DFT results

Formula	Space group	System	Theory	Remark	Surface formation energy [J/m2]
beta-Ga2O3	C2/m	(100) surface, film thickness 18.2 Å	RPBE	doubtful: it includes the strain energy of another functional's geometry	0.3